DFT results

the reaction RuH2(PF3)* → RuH2* + PF3* on Ru(0001) by r2SCAN+rVV10//rev-vdW-DF2 (remark: this method puts whole depositions too far uphill) -> reaction energy at infinite separation of the adsorbed species -0.48 eV
gas-phase reaction Al(C2H5)2(dmap) → Al(C2H5)2 + dmap, dmap: 1-dimethylamino-2-propoxide by rev-vdW-DF2//PBE0-D3(BJ) (remark: not checked against measurements) -> ΔH_298K of reaction 502.9 kJ mol⁻¹